Computed values

formula	space group	system	functional	remark	result
NiPtO4	-	sheet, +2% biaxial strain in its plane	PBEsol	-	energy relative to the unstrained cell 10.04 meV/atom; mean in-plane stress, positive in tension 3.308 N/m
NiTiGe2	Pmn2_1	-	PBE	-	energy of formation -0.3 eV per atom
PtVS2Se2	P-3m1	-0.8% biaxial strain in the (0001) plane	vdW-DF-cx	-	net moment 0.2 μB per atom
cubic perovskite MgAgF3	-	-	LAK	-	energy of formation -3.0 eV per atom
Fe3PdMn3	R3	-	LDA	doubtful	calculated band gap 0.0 eV
TiZrBa2O6	P4mm	-1% uniaxial strain along [100]	LDA	-	lowest optical phonon at the zone centre (negative if imaginary) 91.96 cm⁻¹
Zn2HgSeTe2	I-4m2	-	PBE	-	volume 30 Å³ per atom
In4Cu3Ni5	P3m1	+2% uniaxial strain along [0001]	PBEsol	-	mean transverse strain -0.508 %